Formula & Space group & Method & Electronic permittivity by r2SCAN \\
\hline
RbLiSi2O5 & Pca21 & DFT (r2SCAN) & 2.45 \\